First-principles data

According to HSE06 on r²SCAN geometries, a Ga atom (bonded to 5 O; 2.39 Å from the defect) at an O vacancy holding two H (charge +2; as one H on metal and a hydroxyl; the missing O was bonded to 2 In and 1 Ga; nearest metals Ga at 1.9 Å, In at 2.7 Å, Ga at 3.0 Å, Ga at 3.2 Å and In at 3.4 Å) in amorphous In-Ga oxide (In:Ga = 1:2) (remark: such values missed their lab check; a learned potential made the glass) has a quadrupole coupling C_Q of ⁷¹Ga of 21.0 MHz.
According to HSE06 on r²SCAN geometries, a Ga atom (with a share of the trapped electrons; neighbours O at 1.85, 1.89 and 1.97 Å; nearest metal Ga at 2.44 Å; 5.19 Å from the defect) at interstitial H (charge -1; as a hydroxyl; nearest metals Ga at 2.4 Å, Ga at 2.5 Å, Ga at 2.6 Å, Ga at 2.6 Å and Ga at 2.9 Å) in amorphous Ga2O3 (remark: such values missed their lab check; a learned potential made the glass; metals trap two of the electrons; includes a lasting rearrangement of the glass) has a quadrupole coupling C_Q of ⁷¹Ga of 28.2 MHz and a field-gradient asymmetry η of 0.85.
At the LAK on r²SCAN geometries level, a Ga atom (bonded to 5 O at 1.89 to 2.13 Å) in amorphous In-Ga-Zn oxide (In:Ga:Zn = 2:3:1) (defect-free, quenched sample 4) (remark: such values missed their lab check; a learned potential made the glass) shows a quadrupole coupling C_Q of ⁷¹Ga of -11.2 MHz.
At the r2SCAN meta-GGA level, a Ga atom (bonded to 5 O; 1.99 Å from the defect) at an O vacancy with two H 2.7 and 4.2 Å away (charge +2; as one H on metal and a hydroxyl; the missing O was bonded to 3 Ga; the metals nearest to the vacant site are Ga at 2.0 Å, Ga at 2.1 Å, Ga at 2.4 Å, Ga at 2.8 Å and Ga at 3.4 Å) in amorphous Ga-Zn-O with Ga:Zn = 5:1 (remark: such values missed their lab check; a learned potential made the glass) shows a quadrupole coupling C_Q of ⁷¹Ga of -10.8 MHz and a field-gradient asymmetry η of 0.45.
According to r2SCAN meta-GGA, a Ga atom (neighbours O at 1.90, 1.93, 1.94 and 2.06 Å; H at 1.57 Å; nearest metal Ga at 3.04 Å; 1.57 Å from the defect) at an O vacancy holding one H (charge -1; as H on metal; the missing O was bonded to 1 In and 2 Ga; nearest metals In at 1.5 Å, Ga at 2.1 Å, Ga at 2.1 Å, In at 3.2 Å and Ga at 3.4 Å) in amorphous In-Ga oxide (In:Ga = 2:1) (remark: such values missed their lab check; a learned potential made the glass; the structure isn't a minimum in HSE06; it may ionize in a larger cell; metals trap two of the electrons, and in HSE06 such forms are almost never as stable as charge +1) has a quadrupole coupling C_Q of ⁷¹Ga of -15.0 MHz and a field-gradient asymmetry η of 0.37.
At the r²SCAN with semicore states level, a Ga atom (bonded to 4 O at 1.81 to 1.87 Å) (the 2nd highest in coupling of 4 such) in amorphous Ga-Zn oxide (Ga:Zn = 2:1) (defect-free, quenched sample 6) (remark: such values missed their lab check; a learned potential made the glass) shows a quadrupole coupling C_Q of ⁷¹Ga of -14.9 MHz.
According to r²SCAN with semicore states, a Ga atom (bonded to 5 O at 1.86 to 2.03 Å) in amorphous In-Ga-O with In:Ga = 1:5 (undefected host, quenched structure no. 8) (remark: such values missed their lab check; a learned potential made the glass; the sign means little, as η is near 1) has a quadrupole coupling C_Q of ⁷¹Ga of -12.4 MHz.
At the r2SCAN meta-GGA level, a Ga atom (bonded to 4 O; 3.59 Å from the defect) at interstitial H (charge -1; as a hydroxyl; nearest metals Ga at 2.5 Å, Zn at 2.6 Å, Zn at 2.7 Å, Ga at 2.7 Å and Ga at 3.6 Å) in amorphous Ga-Zn-O with Ga:Zn = 1:1 (remark: such values missed their lab check; a learned potential made the glass; metals trap two of the electrons; includes a lasting rearrangement of the glass) shows a quadrupole coupling C_Q of ⁷¹Ga of -16.3 MHz and a field-gradient asymmetry η of 0.11.
At the LAK on r²SCAN geometries level, a Ga atom (bonded to 5 O at 1.86 to 2.04 Å) in amorphous In-Ga-O with In:Ga = 3:1 (undefected host, quenched structure no. 5) (remark: such values missed their lab check; a learned potential made the glass) shows a quadrupole coupling C_Q of ⁷¹Ga of 7.9 MHz.
According to LAK on r²SCAN geometries, a Ga atom (bonded to 4 O; 3.18 Å from the defect) at an O vacancy (charge +2; the missing O was bonded to 3 Zn; nearest metals Zn at 2.1 Å, Zn at 2.7 Å, Zn at 2.7 Å, Ga at 3.2 Å and Zn at 3.3 Å) in amorphous Ga-Zn-O with Ga:Zn = 1:2 (remark: such values missed their lab check; a learned potential made the glass; includes a lasting rearrangement of the glass) has a quadrupole coupling C_Q of ⁷¹Ga of -13.4 MHz.
At the LAK on r²SCAN geometries level, a Ga atom (bonded to 5 O at 1.89 to 2.19 Å) in amorphous In-Ga-O with In:Ga = 1:1 (undefected host, quenched structure no. 8) (remark: such values missed their lab check; a learned potential made the glass) shows a quadrupole coupling C_Q of ⁷¹Ga of -20.4 MHz.
At the r2SCAN meta-GGA level, a Ga atom (bonded to 4 O; to 5 O without the defect; 3.85 Å from the defect) at an O vacancy (charge +2; the missing O was bonded to 2 Ga and 2 Zn; nearest metals Ga at 2.0 Å, Zn at 2.4 Å, Ga at 2.8 Å, Zn at 2.9 Å and Zn at 3.3 Å) in amorphous In-Ga-Zn oxide (In:Ga:Zn = 1:4:1) (remark: such values missed their lab check; a learned potential made the glass) shows a quadrupole coupling C_Q of ⁷¹Ga of 18.5 MHz and a field-gradient asymmetry η of 0.59.
At the HSE06 on r²SCAN geometries level, a Ga atom (bonded to 5 O; 3.59 Å from the defect) at interstitial H (charge +1; as a hydroxyl; nearest metals Zn at 2.3 Å, In at 2.4 Å, In at 2.6 Å, In at 2.7 Å and In at 3.5 Å) in amorphous In-Ga-Zn-O (In:Ga:Zn = 3:2:1) (remark: such values missed their lab check; a learned potential made the glass; the sign means little, as η is near 1) shows a quadrupole coupling C_Q of ⁷¹Ga of 6.1 MHz.
According to LAK on r²SCAN geometries, a Ga atom (bonded to 4 O; 3.64 Å from the defect) at an O vacancy (charge 0; the missing O was bonded to 1 In, 1 Ga and 1 Zn; nearest metals Ga at 1.6 Å, Zn at 1.6 Å, In at 1.9 Å, Ga at 3.5 Å and Ga at 3.6 Å) in amorphous InGaZnO4 (cooled at 3 K/ps) (remark: such values missed their lab check; a learned potential made the glass) has a quadrupole coupling C_Q of ⁷¹Ga of 12.5 MHz.
According to LAK on r²SCAN geometries, a Ga atom (bonded to 5 O; to 4 O without the defect; 2.40 Å from the defect) at interstitial H (charge -1; as a hydroxyl; nearest metals Ga at 2.4 Å, Ga at 2.4 Å, In at 3.0 Å, In at 3.0 Å and Zn at 3.3 Å) in amorphous In-Ga-Zn-O (In:Ga:Zn = 3:1:1) (remark: such values missed their lab check; a learned potential made the glass; metals trap two of the electrons, and in HSE06 such forms are almost never as stable as charge +1; includes a lasting rearrangement of the glass) has a quadrupole coupling C_Q of ⁷¹Ga of 8.0 MHz.
At the LAK on r²SCAN geometries level, a Ga atom (bonded to 5 O; 3.86 Å from the defect) at interstitial H (charge -1; as H on metal; nearest metals Zn at 1.6 Å, In at 2.4 Å, Ga at 2.9 Å, In at 3.0 Å and In at 3.0 Å) in amorphous In-Ga-Zn oxide (In:Ga:Zn = 4:1:1) (remark: such values missed their lab check; a learned potential made the glass; usually not the lowest form at this charge) shows a quadrupole coupling C_Q of ⁷¹Ga of 16.5 MHz.